First-principles data

Task: estimate the SCAN result for Pb4Se3Te in P4/mmm.
Answer: calculated widest gap near the Fermi level 0.378 eV and calculated gap between filled and empty levels 0.378 eV

Q: What does HSE06 give for a neutral Li interstitial in LiAg3I4 in I-42m (32-atom cell)?
A: The calculated widest gap near the Fermi level is 2.927 eV and the calculated gap between filled and empty levels is 0.000 eV.

Task: estimate the HSE03 result for a neutral Se vacancy (site 3 of 6) in a sheet of In4Se3S (32-atom cell).
Answer: calculated widest gap near the Fermi level 1.005 eV and calculated gap between filled and empty levels 1.005 eV

Q: What does B3LYP give for Re incorporated on the Si sublattice (site 1 of 2) in silicon dioxide (SiO2) in Ibam (1/12 substitution)?
A: The calculated widest gap near the Fermi level is 2.946 eV, the calculated gap between filled and empty levels is 2.942 eV, the net spin moment of the cell is 1 μB and the largest spin moment on one atom is 0.804 μB.
Experimentally, undoped SiO2 (phase not stated) has a band gap of 9.0 eV (indirect).

Q: What does r2SCAN give for Cl incorporated on the O sublattice (site 4 of 4) in SnHf2GeO8 in Cmm2 (1/32 substitution)?
A: The calculated widest gap near the Fermi level is 3.003 eV and the calculated gap between filled and empty levels is 0.000 eV.

Q: What does PBEsol+SOC give for tantalum(V) oxide (Ta2O5) in Pmmn?
A: The calculated widest gap near the Fermi level is 2.259 eV and the calculated gap between filled and empty levels is 2.259 eV.
In the lab, Ta2O5 (phase not stated) shows a band gap of 4.2 eV (300 K).

Task: estimate the HSE06 result for a neutral Cd-site vacancy (site 2 of 3) in HgCd2Te3 in P-4m2 (24-atom simulation cell) (remark: doubtful: the moment doesn't fit the electron count, so bands are partly filled on this k-mesh).
Answer: calculated widest gap near the Fermi level 0.774 eV, calculated gap between filled and empty levels 0.000 eV, net spin moment of the cell 0.750 μB and largest spin moment on one atom 0.135 μB

Task: estimate the r2SCAN result for N incorporated on the O sublattice (3-fold site) in SrBaSe2O8 in R-3 (1/32 substitution) (remark: doubtful).
Answer: calculated widest gap near the Fermi level 1.930 eV

Q: What does HSE06 give for Te incorporated on the As sublattice in Ag2Ba2AsSb in P-6m2 (1/4 substitution)?
A: The calculated widest gap near the Fermi level is 0.431 eV and the calculated gap between filled and empty levels is 0.000 eV.

Task: estimate the PBEsol0 result for Br incorporated on the O sublattice in CdI2-type nickel dioxide (5.56% Br-doped).
Answer: calculated widest gap near the Fermi level 1.208 eV, calculated gap between filled and empty levels 0.000 eV, net spin moment of the cell 1 μB and largest spin moment on one atom 0.432 μB

Task: estimate the M08-HX result for a neutral S antisite on the Te site (site 2 of 2) in Pb4SSeTe2 in P2/m (32-atom simulation cell).
Answer: calculated widest gap near the Fermi level 3.275 eV and calculated gap between filled and empty levels 3.275 eV

Q: What does HSEsol give for CrF5 in Pbcm (remark: doubtful)?
A: The calculated widest gap near the Fermi level is 2.853 eV.